Calculated properties

Q: What does PBEsol on HSE06 geometries give for Al<sub>Si</sub>–V<sub>Si</sub> in diamond cubic silicon (charge 0, spin 1/2, about C2h symmetry, nucleus: Al with 6 Si at 2.75 to 2.80 Å, part of the defect, 2.75 Å from the atom with the most spin) (remark: sensitive to the k-mesh)?
A: The ²⁷Al nuclear quadrupole coupling constant (NQCC) is 1.92 MHz and the spin-up minus spin-down electron count in the atom's Voronoi cell is 0.029 electrons.

Task: estimate the ωB97M-V//ωB97X-D3(BJ) result for the gas-phase ion-pair formation e⁻ + SiH2(OMe)2 → SiH(OMe)2⁺ + H⁻ + e⁻ (remark: not checked against measurements).
Answer: thermochemical threshold at 0 K 9.53 eV

Task: estimate the r2SCAN on r2SCAN+rVV10 geometries result for an isolated slab with 6 metal-atom layers built from bulk P21/c Hf<sub>0.5</sub>Zr<sub>0.5</sub>O<sub>2</sub> in the (010) orientation (layer-by-layer Hf/Zr alternation, 1 O per surface exchanged for Cl (2 Cl per O) in a 27 Å² cell) (remark: not checked against measurements).
Answer: E<sub>surf</sub> (mean of both faces, relative to the crystal and free HCl and H2O at 0 K) 1.16 J/m², energy with respect to the bulk monoclinic (P21/c) phase and isolated HCl and H<sub>2</sub>O molecules at 0 K 319.1 meV per cation, reaction energy relative to the bare film per O replaced by 2 Cl, consuming HCl and releasing H<sub>2</sub>O (negative if favorable) -0.513 eV and magnitude of the vacuum potential step across the slab 0.40 eV

Task: estimate the HSE06 on r2SCAN geometries result for an O atom (bonded to 2 Ga and 1 Zn; 3.07 Å from the defect) at an O vacancy (charge +2; the missing O was bonded to 1 Ga and 3 Zn; nearest metals Zn at 2.2 Å, Ga at 2.5 Å, Zn at 2.6 Å, Zn at 2.7 Å and Zn at 3.4 Å) in a-In–Ga–Zn–O with cation ratio In:Ga:Zn = 1:3:6 (remark: such values missed their lab check; a learned potential made the glass).
Answer: ¹⁷O NMR quadrupolar coupling parameter C_Q 5.54 MHz

Task: estimate the r2SCAN+rVV10//rev-vdW-DF2 result for the reaction SiH<sub>2</sub>F* → SiHF* + H* on Ru/Si-terminated CsCl-type RuSi(110) (remark: the same calculation in rev-vdW-DF2 missed its lab check).
Answer: E<sub>TS</sub> − E<sub>IS</sub>, with the adsorbed reactant as initial state 0.66 eV

Q: What does LAK on r2SCAN geometries give for an In atom (bonded to 5 O; 3.88 Å from the defect) at an O vacancy holding one H (charge +1; as H on metal; the missing O was bonded to 1 In, 1 Ga and 1 Zn; nearest metals Ga at 1.7 Å, Zn at 2.0 Å, In at 2.3 Å, Ga at 2.8 Å and Ga at 3.3 Å) in amorphous InGaZnO4 of low density (5.53 g/cm³) (remark: such values missed their lab check, which had only other elements; a learned potential made the glass; includes a lasting rearrangement of the glass)?
A: The ¹¹⁵In quadrupolar coupling constant C_Q is 213 MHz.

Q: What does r2SCAN give for F<sub>O</sub>–N<sub>O</sub> in tetragonal germanium dioxide (charge-state-specific ground-state geometry) (remark: not checked against measurements)?
A: The lowest eigenvalue of the elastic dipole tensor in charge state 0 (positive for lattice expansion) is 1.4 eV, the intermediate principal elastic dipole component, charge 0 (sign convention: positive = expansive) is 5.9 eV and the P<sub>1</sub> in the 0 charge state (elastic dipole principal values ordered P<sub>1</sub> ≥ P<sub>2</sub> ≥ P<sub>3</sub>, positive for dilatation of the crystal) is 9.2 eV.

Task: estimate the r2SCAN+rVV10 result for a short-circuited CoAl/PbTiO<sub>3</sub>/CoAl (001) heterostructure with Co-terminated CoAl and with PbTiO<sub>3</sub> in the tetragonal P4mm phase (17 cation planes with TiO<sub>2</sub> outermost, CoAl (structure type CsCl) strained to the film's in-plane cell, sharp-interface monodomain model) (remark: not checked against measurements).
Answer: lower principal value of the electrode's lattice-mismatch strain when fitted to the film (positive if stretched) -2.6 % and max. principal electrode strain for lattice matching to the film (tensile > 0) -2.6 %

Task: estimate the HSE06 result for an adatom of Se on free-standing monolayer 1T-ZrSe2 (remark: one charge is never the lowest in HSE06 (negative U); such values missed their lab check).
Answer: acceptor level (0/-1) above E<sub>v</sub> 1.68 eV, acceptor level (0/-1) below E<sub>c</sub> -0.47 eV, (0/-1) charge transition level relative to the vacuum level -4.50 eV, double acceptor level (-1/-2) above E<sub>v</sub> 0.78 eV, double acceptor level (-1/-2) below E<sub>c</sub> 0.43 eV and (-1/-2) charge transition level relative to the vacuum level -5.40 eV

Task: estimate the binary-encounter-Bethe (BEB) theory on Hartree-Fock orbitals with an ωB97M-V threshold result for gaseous Rh(Me-amd)(cod) (name: (1,5-cyclooctadiene)(N,N'-dimethylacetamidinato)rhodium) (remark: not checked against measurements; Hartree-Fock's electronic state may differ from DFT's).
Answer: rate coefficient for ionization by electron impact (Maxwell–Boltzmann distribution, k_BT_e = 2 eV) 1.6e-15 m³/s, rate coefficient for ionization by electron impact (Maxwell–Boltzmann distribution, k_BT_e = 3 eV) 9.8e-15 m³/s, rate coefficient for ionization by electron impact (Maxwell–Boltzmann distribution, k_BT_e = 5 eV) 5.5e-14 m³/s and rate coefficient for ionization by electron impact (Maxwell–Boltzmann distribution, k_BT_e = 10 eV) 2.7e-13 m³/s

Task: estimate the harmonic transition-state theory on rev-vdW-DF2 result for the reaction CH2NH2* → CH2NH* + H* on Si-terminated ZrSi2(021) (axes c < a < b) (remark: this method missed its lab check on barriers).
Answer: log10(k<sub>f</sub>/s⁻¹) at 200 °C 1.5, log10(k<sub>f</sub>/s⁻¹) at 300 °C 3.5, log10(k<sub>f</sub>/s⁻¹) at 400 °C 5.0 and lg(k<sub>rev</sub>/s⁻¹) at 300 °C, site-normalised, unit coverages 3.2

Q: What does r2SCAN give for an O atom (bonded to 2 In, 1 Ga and 1 Zn at 1.93 to 2.22 Å) in a-In–Ga–Zn–O with cation ratio In:Ga:Zn = 5:1:6 (defect-free quenched configuration #3) (remark: such values missed their lab check; a learned potential made the glass; the sign means little, as η is near 1)?
A: The ¹⁷O NMR quadrupolar coupling parameter C_Q is -2.03 MHz and the electric-field-gradient (EFG) asymmetry η is 0.99.